Calculated properties

Q: What does r2SCAN give for rhombohedral Li5RhZn2 (R-3m, #166)?
A: The shear modulus G is 13 GPa and the Young's modulus E is 36 GPa.

Q: What does r2SCAN+rVV10 give for monoclinic magnesium perchlorate (P21/c, #14)?
A: The net magnetic moment μ is 0.00 Bohr magnetons per atom.